Computed values

rSCAN gives R-phase bismuth iron oxide a largest spin moment on one atom of 3.935 μB. Experiment gives it an ordered moment of 3.7 μB (perovskite, for Fe, neutron diffraction).
PBE+D3(BJ) gives In<sub>4</sub>SSe<sub>2</sub>Te (P3m1) (-1.2% [1-100] uniaxial strain) a mean transverse strain of 0.336 %.
revPBE+D3(BJ) predicts that GeF2 (Pnma) (remark: doubtful) has a hole mass (harmonic mean over directions) of 6.789 m_e.
DFT (r2SCAN) gives wurtz-stannite CdLi<sub>2</sub>S<sub>4</sub>Sn (+1.2% equibiaxial strain in (001)) an energy relative to the unstrained cell of 1.578 meV/atom and a mean in-plane stress, positive in tension of 0.905 GPa.
MACE-MPA-0 (machine-learned potential) gives GaAlAsSb (P3m1) an elastic constant C44 of 24.31 GPa.
DFT (r2SCAN) gives CdPb<sub>3</sub>Se<sub>6</sub>Sn<sub>2</sub> (Cmmm) a formation energy of -0.57 eV/atom.
GFN1-xTB (tight binding) gives wurtzite Si<sub>0.5</sub>Ge<sub>0.5</sub> (P6<sub>3</sub>mc) a volume of 23.2 Å³/atom.
DFT (r2SCAN) gives ScIn2GaO6 (R3) (+2% biaxial strain in the (0001) plane) a hole mass (harmonic mean over directions) of 1.800 m_e.
DFT-PBEsol predicts that Li<sub>2</sub>Mg<sub>2</sub>O<sub>5</sub>Pb<sub>2</sub> (P-3m1) (remark: doubtful: the gap is so narrow that the bands may be inverted) has an electron effective mass of 0.47 m_e.
MACE-MPA-0 (machine-learned potential) predicts that Y2AgO4 (I4/mmm) has a bulk modulus of 146 GPa.
DFT (r2SCAN) predicts that Fe<sub>4</sub>Mn<sub>3</sub>O<sub>12</sub>Tl (C2/m) has a magnetic moment of 0.20 μB/atom.
DFT-PBE gives C<sub>2</sub>SiZr (P3m1) a theoretical smallest direct gap of 0.761 eV.
rSCAN predicts that Al<sub>3</sub>C<sub>5</sub>Hf<sub>3</sub> (P6<sub>3</sub>/mmc) has a density of states within about 0.4 eV of the Fermi level of 0.076 states/eV per atom.
RPBE predicts that Ru<sub>3</sub>SiSnY (P-6m2) (+1.2% equibiaxial strain in (0001)) has a magnetic moment of 0.11 μB/atom.
PBE+D3(BJ) predicts that Sb2STe2 (R3m) (at 6 GPa) (remark: without LO-TO splitting) has a highest zone-center phonon of 227 cm-1.
PET-MAD-S 1.6 (machine-learned potential) gives Al<sub>2</sub>PtRh (P4/mmm) (-2.25% equibiaxial strain in (001)) a volume of 13.9 Å³/atom.